Computed values

r²SCAN run on CuSO4·3H2O in Cc (remark: the magnetic order is undecided) finished: magnetic moment = 0.1 μB/atom
r²SCAN+U+rVV10 run on BiNi2TiO6 in R3 (remark: the magnetic order is undecided) finished: magnetic moment = 0.0 μB/atom
r²SCAN run on SnRhRuFe in F-43m finished: magnetic moment = 1.2 μB/atom
r²SCAN run on Ti2Ba2O5 in P4/mmm finished: magnetic moment = 0.0 μB/atom
r²SCAN run on MgTb2S4 in Pca21 (remark: 4f moments left out) finished: magnetic moment = 0.0 μB/atom
r²SCAN+U run on Ga2O3 in I212121 finished: magnetic moment = 0.0 μB/atom
r²SCAN run on ZrCo2Ag in P3 (remark: the magnetic order is undecided) finished: magnetic moment = 0.2 μB/atom
r²SCAN run on Ba2GeO3 in R-3m finished: magnetic moment = 0.0 μB/atom